Computed values

With r²SCAN+U shifted to the HSE06 gap, we obtain for PbFePuO5 (space group C2/c) an index of refraction along b at a wavelength of 589 nm of 2.30, a n (λ = 589 nm, E at 29° to a) of 2.32 and a refractive index (589 nm, 53° from c) of 2.37. Calculations on Pt3Ga4 (space group C2/m) with DFT (r2SCAN) yield a wavelength of the reflectance dip of 670 nm and a reflectance at the dip minimum of 51 %. Calculations on Na2Ti9O19 (space group C2/m) with hybrid DFT (HSE06) yield a theoretical minimum direct energy gap of 4.20 eV and a theoretical band gap in the presence of spin-orbit coupling of 3.84 eV. Calculations on Y2MgRu5B2 (space group P4/mbm) with DFT (r2SCAN) yield a principal EFG component V_zz at the B site of 0.28 ×10²¹ V/m², a B-site field-gradient asymmetry parameter of 0.23, a B quadrupolar coupling magnitude of 0.272 MHz and a B NQR frequency ν_NQR (highest line) of 0.137 MHz. With DFT (r2SCAN), we obtain for Y5Rh2Te (space group I4/mcm) an absorption cross section per particle volume (C_abs/V) for a small sphere immersed in water, 400 to 700 nm of 17 μm²/μm³ and an absorption cross section per particle volume (C_abs/V) for a small sphere immersed in water, 700 to 1350 nm of 6.3 μm²/μm³. With DFT (r2SCAN), we obtain for Ir4Pt (space group I4/m) a ρλ product along the least favorable axis of 5.16 ×10⁻¹⁶ Ω m². With DFT (r2SCAN), we obtain for DyVO4 (space group I4_1/a) an average net Bader charge per Dy atom of 2.29 e, an average net Bader charge per V atom of 2.31 e and an average net Bader charge per O atom of -1.15 e. Calculations on Ca2HfRh4As3 (space group P-4m2) with DFT (r2SCAN) yield a G of 50.5 GPa, a tensile modulus of 134 GPa, a Poisson's ratio ν of 0.33, a density ρ of 8.14 g cm⁻³, a B of 132 GPa and an A_U of 0.28. Calculations on Ca2AgCoF8 (space group Cmmm) with DFT (r2SCAN) yield a θ_CW of 61 K. With r²SCAN+rVV10 shifted to the HSE06 gap, we obtain for SrBiSe3 (space group C2/m) a theoretical optical absorption onset relative to E_g of 0.05 eV, an energy at which direct absorption first reaches 10 per micrometre of 1.71 eV, a linear absorption coefficient (direct transitions, 589 nm) of 29 per μm and an ideal solar cell efficiency for a 0.5 μm thick absorber with direct absorption only of 29.0 %. Calculations on Ba3MgIr2O9 (space group P6_3/mmc) with hybrid DFT (HSE06) yield a theoretical E_g of 1.00 eV. Calculations on ScZrPdAu (space group F-43m) with DFT (r2SCAN) yield an imaginary part of the interband dielectric function at 0.5 eV of 73, an imaginary part of the interband dielectric function at 0.75 eV of 29, an imaginary part of the interband dielectric function at 1 eV of 18, an imaginary part of the interband dielectric function at 1.25 eV of 12, an imaginary part of the interband dielectric function at 1.5 eV of 11 and an imaginary part of the interband dielectric function at 2 eV of 6.7. With r²SCAN+rVV10, we obtain for CsGaS3 (space group P2_1/c) a hull distance of 13 meV per atom, an energy of cohesion of 3.62 eV per atom and a density ρ of 3.51 g cm⁻³. Calculations on Mg4Zn2Al (space group R-3m) with DFT (r2SCAN) yield a cell volume per atom of 19.5 Å3/atom. Calculations on C4H10K2O12P4Zn2 (space group P-1) with r²SCAN+rVV10 yield a H–O nearest-neighbor distance of 1.07 Å, a H–C nearest-neighbor distance of 1.09 Å, a P–O nearest-neighbor distance of 1.52 Å, a Zn–O nearest-neighbor distance of 1.92 Å and a K–O nearest-neighbor distance of 2.64 Å. With r²SCAN+rVV10, we obtain for KLu5Se8 (space group C2/m) a hull distance of 28 meV per atom, an energy of cohesion of 5.29 eV per atom and a density ρ of 6.59 g cm⁻³. With r²SCAN+U, we obtain for TlNiP3O9 (space group R3) a hull distance of 0.0 meV per atom, a density ρ of 3.88 g cm⁻³ and a spin-orbit-corrected formation energy per atom of -2.162 eV per atom. Calculations on Mg3Ni20P6 (space group Fm-3m) with DFT (r2SCAN) yield an absorption cross section per particle volume (C_abs/V) for a small sphere immersed in water, 400 to 700 nm of 18 μm²/μm³ and an absorption cross section per particle volume (C_abs/V) for a small sphere immersed in water, 700 to 1350 nm of 4.6 μm²/μm³. Calculations on BaAl4Te7 (space group Pc) with r²SCAN+rVV10 yield a G of 12.9 GPa, a tensile modulus of 33.6 GPa, a Poisson's ratio ν of 0.30, a density ρ of 4.69 g cm⁻³, a B of 27.3 GPa and an A_U of 0.71. With DFT (r2SCAN), we obtain for CuAlTeS (space group I2_12_12_1) a B/G of 2.20, a longitudinal elastic wave velocity (v_l) of 4.85 km/s, a speed of sound (transverse waves) of 2.58 km/s, a mean acoustic wave velocity of 2.88 km/s, a θ_D of 304 K and a minimum lattice thermal conductivity κ_min of 0.70 W m-1 K-1. With r²SCAN+rVV10, we obtain for Tl2NpGeS4 (space group P2/m) a m*_h (17° off [101]) of 0.36 mₑ, a b-axis hole effective mass of 0.45 mₑ and a m*_h (11° off [10−1]) of 1.3 mₑ. With DFT (r2SCAN), we obtain for Pd4Cu3As (space group I4/mmm) a principal EFG component V_zz at the As site of 4.42 ×10²¹ V/m², an As-site field-gradient asymmetry parameter of 0.00, an As quadrupolar coupling magnitude of 33.2 MHz and an As NQR frequency ν_NQR (highest line) of 16.6 MHz. Calculations on Na8GeSi6O18 (space group R-3m) with DFT (r2SCAN) yield a hull distance of 4 meV per atom, an energy of cohesion of 5.36 eV per atom and a density ρ of 3.13 g cm⁻³. Calculations on YCuGe2 (space group P2_1/m) with DFT (r2SCAN) yield a density of states at the Fermi energy of 0.13 per eV per atom.